When LiBeAs (P4/nmm) (+2% uniaxial strain along [100], other dimensions held) is calculated with PET-OMat-S (machine-learned potential), the lowest optical-branch frequency at the BZ center (negative for an imaginary mode) is 109.8 cm^-1.
When Co3Ni2Si10 (C2/m) is calculated with PBEsol, the lowest optical-branch frequency at the BZ center (negative for an imaginary mode) is 73.11 cm^-1.
When NbGe2Sb (R3m) is calculated with MACE-MPA-0 (machine-learned potential), the lowest optical-branch frequency at the BZ center (negative for an imaginary mode) is 70.65 cm^-1.
We ran PET-OMAD-S (machine-learned potential) on Ca3CdO4 (Cmmm) (uniaxial [100] strain of -1.5%, laterally clamped) and found that its lowest optical-branch frequency at the BZ center (negative for an imaginary mode) is 110.9 cm^-1.